* monoclinic AgCuNi2Ru2 (Pm): PET-OMat-S (machine-learned potential) cell volume per atom 13 Å^3/atom
* orthorhombic NiPd3Pt3Sn (Amm2): SevenNet-0 (machine-learned potential) cell volume per atom 16 Å^3/atom
* hexagonal CaGe2LaNi4 (P-6m2): r2SCAN cell volume per atom 18 Å^3/atom
* tetragonal AlGaSb2 (I-42d): HSE06 cell volume per atom 29 Å^3/atom